| compound | symmetry | functional | result |
|---|---|---|---|
| PtAuF6 | No. 2 | r2SCAN meta-GGA | largest atomic moment 0.56 μB; magnetisation 0.00 T; lead of parallel spins over the best other order -1 meV per magnetic atom |
| BiMgS2Cl | No. 62 | r²SCAN+rVV10 | density 4.94 g/cm³; energy above competing phases -11 meV/atom; cohesive energy 3.61 eV/atom |
| CaFeO2 | No. 141 | r²SCAN+U | net magnetic moment 0.00 μB/atom |
| Na4Hg3Ge | R-3m | r2SCAN meta-GGA | volume 22.4 Å³/atom |
| BiReO5 | No. 4 | r²SCAN+rVV10 | volume 15.9 Å³/atom |
| Li2VBr4 | No. 65 | PBEsol+DMFT at 600 K, paramagnetic | largest instantaneous local moment along one axis by DMFT 3.08 μB; paramagnet's largest lasting local moment along one axis by DMFT 3.0 μB; gap of the paramagnet by DMFT 2.7 eV |
| Ba3Au | No. 148 | r2SCAN meta-GGA | volume 55.4 Å³/atom |
| SrCaFe2O4 | No. 121 | r²SCAN+U+rVV10 | largest atomic moment 3.36 μB; magnetisation 0.00 T; lead of parallel spins over the best other order -113 meV per magnetic atom |